At the optB88-vdW//rev-vdW-DF2 level, the reaction SiClI2* → SiClI* + I* on Si-terminated tetragonal MoSi2(112) (remark: the same calculation in rev-vdW-DF2 missed its lab check) shows an activation barrier relative to the adsorbed reactant of 0.02 eV.
At the RPBE//rev-vdW-DF2 level, the dissociation of adsorbed PO into O and P adatoms on Si-terminated PtSi(011) (lattice constants b < a < c) shows an activation barrier relative to the adsorbed reactant of 1.03 eV.
According to optB88-vdW//rev-vdW-DF2, c-[CCCCHCHCH]* → CCHCHCHCC* on Ir(211) (remark: the same calculation in rev-vdW-DF2 missed its lab check) has an activation barrier relative to the adsorbed reactant of 1.08 eV.
According to RPBE//rev-vdW-DF2, the dissociation step *Mo(C<sub>6</sub>H<sub>6</sub>)(CO) → *Mo(CO) + *C<sub>6</sub>H<sub>6</sub> on the (110) facet of Mo (remark: close to its periodic image, so may depend on the cell's size) has an activation barrier relative to the adsorbed reactant of 0.66 eV.
At the optB88-vdW//rev-vdW-DF2 level, the splitting of surface-bound MoO<sub>2</sub>NCl into surface-bound MoO<sub>2</sub>N and one chlorine adatom on the (001) face of beta-Mo<sub>2</sub>N terminated by molybdenum and nitrogen (remark: the same calculation in rev-vdW-DF2 missed its lab check) shows an activation barrier relative to the adsorbed reactant of 0.12 eV.
At the optB88-vdW//rev-vdW-DF2 level, the reaction SiClI2* → SiClI* + I* on Si/Ti-terminated C54-TiSi2(131) (axes a < b < c) (remark: the same calculation in rev-vdW-DF2 missed its lab check) shows an activation barrier relative to the adsorbed reactant of 0.02 eV.
According to rev-vdW-DF2, decomposition of surface-bound Ru(CH<sub>2</sub>C(CH)CH<sub>2</sub>) to adsorbed Ru and adsorbed CH<sub>2</sub>C(CH)CH<sub>2</sub> on ruthenium (10-15) (remark: this method missed its lab check; the barrier may be too low, as DFT didn't follow the whole path) has an activation barrier relative to the adsorbed reactant of 0.55 eV.
According to rev-vdW-DF2, cyclo[CH(SiH<sub>3</sub>)CHCHCHCH]* -> (Cp)* + SiH<sub>3</sub>* on Ni/Si-terminated NiSi(111) (remark: this method missed its lab check; a much lower path may exist; the saddle is mainly another motion than the bond's breaking) has an activation barrier relative to the adsorbed reactant of 1.52 eV and an apparent activation energy relative to the gas-phase reactant of -0.29 eV.
According to rev-vdW-DF2, COH(a) → OH(a) + C(a), CoSi<sub>2</sub>(110), Co/Si termination (remark: this method missed its lab check; the surface itself rearranges) has an activation barrier relative to the adsorbed reactant of 1.10 eV.
According to rev-vdW-DF2, the dissociation of adsorbed SiClI into adsorbed SiI and Cl on the Co/Si-terminated CoSi(100) surface (remark: this method missed its lab check) has an activation barrier relative to the adsorbed reactant of 0.25 eV.
At the RPBE//rev-vdW-DF2 level, the AlClF* → AlCl* + F* step on the Al-terminated γ-TiAl(110) slab shows an activation barrier relative to the adsorbed reactant of 0.52 eV.
At the optB88-vdW//rev-vdW-DF2 level, the reaction RuH(PF3)* → Ru(PF3)* + H* on Ru/Si-terminated CsCl-type RuSi(110) (remark: the same calculation in rev-vdW-DF2 missed its lab check) shows an activation barrier relative to the adsorbed reactant of 0.59 eV.
At the RPBE//rev-vdW-DF2 level, the reaction ZrCl* → Zr* + Cl* on Si-terminated ZrSi2(021) (axes c < a < b) shows an activation barrier relative to the adsorbed reactant of 1.64 eV.
At the optB88-vdW//rev-vdW-DF2 level, the reaction (CH3)3CNH2* → (CH3)3CNH* + H* on N-terminated ε-TaN(10-11) (remark: the same calculation in rev-vdW-DF2 missed its lab check) shows an activation barrier relative to the adsorbed reactant of 0.85 eV and an apparent activation energy relative to the gas-phase reactant of -1.22 eV.
At the RPBE//rev-vdW-DF2 level, the reaction Ti(NH)Br2* → Ti(HBr)NBr* on N/Ti-terminated TiN(100) shows an activation barrier relative to the adsorbed reactant of 2.95 eV.
According to rev-vdW-DF2, Al(N(CH<sub>3</sub>)<sub>2</sub>)2(C5H5)* → Al(N(CH<sub>3</sub>)<sub>2</sub>)(C5H5)* + N(CH<sub>3</sub>)<sub>2</sub>* on Al<sub>3</sub>Sc(111) (Al/Sc termination) (remark: this method missed its lab check) has an activation barrier relative to the adsorbed reactant of 0.59 eV and an apparent activation energy relative to the gas-phase reactant of -1.57 eV.